## L12 LaPb3, r2SCAN structure
r²SCAN + Boltzmann transport with a constant mean free path results
remark: not checked against measurements
relative resistivity change in a transverse magnetic field (orbital effect, averaged over three axes, B times mean free path of 100 T nm): 2.9 %
relative resistivity change in a transverse magnetic field (orbital effect, averaged over three axes, B times mean free path of 1000 T nm): 55 %
three-axis-averaged longitudinal orbital magnetoresistance at Bλ = 100 T·nm: 1.9 %
three-axis-averaged longitudinal orbital magnetoresistance at Bλ = 1000 T·nm: 30 %

## gas-phase dissociative electron attachment e⁻ + Ta(NtBu)H2 → Ta(NtBu)H⁻ + H
CCSD(T)//ωB97X-D3(BJ) results
remark: not checked against measurements; spin-contaminated
thermochemical threshold at 0 K: 2.13 eV

## Ru(0001)-(2×2) with 0.25 ML of O in hcp sites, Cl atom (bonded to Ta; one of 2 alike) of intact adsorbed TaCl5, coverage 0.99 per nm²
r²SCAN ΔSCF on r²SCAN+rVV10 geometries results
remark: not checked against measurements
Cl 2p3/2 XPS chemical shift from Cl in the 2.27 Å Cl–Ta bond of gas-phase TaCl5 (work function of the adsorbate-free surface added): -3.14 eV
initial-state part of the Cl 2p3/2 shift (relative to Cl bonded to Ta in gaseous TaCl5, 2.27 Å from its heavy neighbour, after adding the adsorbate-free surface's work function): -1.08 eV
final-state (screening) part of the Cl 2p3/2 shift (relative to Cl bonded to Ta in gaseous TaCl5, 2.27 Å from its heavy neighbour, after adding the adsorbate-free surface's work function): -2.06 eV

## Cu on N's site in free-standing monolayer h-BN
rev-vdW-DF2 results
most stable charge state for EF at midgap: 0.00 e

## Ag substituting for Ni at the Σ3 (112)[1-10] symmetric tilt grain boundary in CsCl-type NiAl, substituting for Ni 2.4 Å from the boundary plane, one solute atom per 0.80 nm²
DFT (r2SCAN) results
remark: not checked against measurements
segregation energy from substitutional solution in the NiAl bulk (negative when the solute is bound): 0.04 eV

## amorphous Si3N4 with 4.3×10¹⁴ cm⁻² NH2 and 4.3×10¹⁴ cm⁻² NH, reaction [C5HF6O2]* + Ru(tmm)(CO)3 → [C5HF6O2]Ru(tmm)(CO)2* + CO (Ru(tmm)(CO)3 = tricarbonyl(trimethylenemethane)ruthenium) at a full inhibitor layer of hexafluoroacetylacetone (enol) (bound by Hhfac + NH2* → C5HO2F6* + NH3; 1.7 per nm²), 1.16 nm² cell
r²SCAN+rVV10 results
remark: one patch of a glass that a learned potential made; the slab has a lower form
reacting Ru-O distance at the transition state: 2.77 Å
reacting Ru-C distance at the transition state: 3.02 Å

## gas-phase reaction NbCl4(NEtMe) → NbCl4 + NEtMe
a collision-limit estimate on PBE0-D3(BJ) results
remark: not checked against measurements
log10 k∞ (s⁻¹), upper bound, 200 °C: -6.2
log10 k∞ (s⁻¹), upper bound, 300 °C: -1.7
log10 k∞ (s⁻¹), upper bound, 400 °C: 1.4

## the reaction CHCHCHCHCHCHCHCH* → CHCHCHCHCHCHCCH* + H* on Cu(111)
rev-vdW-DF2 results
dTS(C-H), breaking bond: 1.73 Å
imaginary frequency of the transition state (magnitude, rigid slab): 1043 cm-1
net Bader charge of the adsorbate at the transition state: -1.16 e
ZPE correction to the forward barrier: -0.17 eV